a free-standing (011) film of 8 cation layers cut from polar orthorhombic (Pca21) ZrO2, polar axis c, with 1 × (O replaced by NH) on each face per 38 Å² cell by r²SCAN+rVV10 (remark: not checked against measurements; it may have no barrier to the lower form; only metastable) => mean metal–NH distance for NH bonded to 3 metal atoms at the positive polar face 2.30 angstrom, average net Bader charge of 3-fold cation-coordinated NH at the positive polar surface -1.24 e, average bond length of 2-fold coordinated O at the positive polar surface 2.01 angstrom, avg. Bader charge of O (CN = 2, +P surface) -1.29 e, average bond length of 3-fold coordinated O at the positive polar surface 2.13 angstrom, avg. Bader charge of O (CN = 3, +P surface) -1.31 e